Computed values

compound & space group & system & theory & remark & electron effective mass [electron masses] \\
\hline
ordered In0.2Al0.8P & No. 160 & - & DFT (PBE) & - & 0.34 \\
Hf2KO6Y & No. 123 & - & TPSS & - & 0.51 \\
MgO7Zn6 & No. 8 & biaxially strained by +1.5% in the (001) plane, cell otherwise fixed & RPBE & - & 0.19 \\
ordered Sn0.25Ge0.75Se & No. 6 & under biaxial strain of +1.5% in the (001) plane & DFT (LDA) & doubtful & 0.37 \\
P2Se3 & - & 2D slab & DFT (PBEsol) & - & 0.88 \\
CdSe5 & No. 31 & - & PBE+D4 & - & 0.65 \\
BiCuF4 & No. 166 & - & MS2 & - & 0.93 \\
BiFeO6PbTi & No. 44 & - & DFT (PBEsol) & - & 1.44 \\
Al2InO6Y & No. 155 & - & DFT (PBE) & - & 0.34 \\
ordered Ge0.75Si0.25O2 & No. 10 & pressurized to 10 GPa & DFT (r2SCAN) & - & 0.34 \\
OSn & No. 36 & pressurized to 0.5 GPa & DFT (LDA) & - & 0.26 \\
FeNaO6Y2 & No. 148 & -1.5% axial strain in the [0001] direction & mBJ & - & 2.76 \\
ordered GeS0.25Se0.625Te0.125 & No. 6 & +2% axial strain in the [100] direction & DFT (LDA) & - & 0.25 \\
ordered PbZr0.5Ti0.5O3 & No. 38 & under biaxial strain of +1.5% in the (001) plane & DFT (PBEsol) & doubtful & 0.46 \\
Y2Sc2InGa2N7 & Imm2 & - & DFT (r2SCAN) & doubtful & 0.73 \\
Bi2PbHfO6 & R-3 & at 3 GPa & DFT (PBEsol) & - & 0.71 \\
monoclinic ferroelectric PS3Sn & - & - & rVV10 & - & 0.50 \\
HfO9Pb3SnZr & No. 6 & - & DFT (PBEsol) & doubtful & 0.36 \\
CaCl2 & No. 225 & - & RPBE & doubtful & 1.29 \\
Zr3Ge3Si6N16 & P1 & - & DFT (r2SCAN) & - & 0.55 \\
CeOS & No. 216 & - & DFT (r2SCAN) & doubtful & 3.33 \\
ordered Mg0.75Hg0.25S0.25Te0.75 & No. 25 & - & vdW-DF2 & - & 0.16 \\
HfO5W & No. 107 & - & DFT (PBE) & doubtful & 0.45 \\
ordered Mg0.2Zn0.8S0.6Se0.4 & No. 160 & under biaxial strain of -0.8% in the (0001) plane & vdW-DF-cx & - & 0.15 \\
Na4O3Sn & No. 9 & biaxially strained by -2.4% in the (100) plane, cell otherwise fixed & PBEsol+D3(BJ) & - & 1.51 \\
AsBi2O8V & No. 82 & under biaxial strain of +1.6% in the (110) plane & DFT (PBEsol) & doubtful & 2.42 \\
ordered Ga0.5Al0.5N & No. 156 & - & DFT (PBE) & - & 0.27 \\
beta-Mo2O8Zr & - & under biaxial strain of +3% in the (010) plane & DFT (PBE) & - & 1.50 \\
AlO3Sc & No. 155 & - & DFT (PBE) & - & 1.86 \\
ordered Hf0.5Zr0.5O2 & No. 59 & biaxially strained by +2% in the (001) plane, cell otherwise fixed & GLLB-SC & - & 1.14 \\
ordered Hf0.25Zr0.25Ti0.5O2 & No. 21 & under biaxial strain of -1% in the (100) plane & DFT (r2SCAN) & doubtful & 0.81 \\
OPb2S & No. 115 & - & r2SCAN+rVV10 & - & 0.14 \\